First-principles data

GaAl3P2As2 (Pm), +2.4% uniaxial strain along [001] by DFT-PBEsol => lowest optical phonon at the zone centre (negative if imaginary) 71.02 cm⁻¹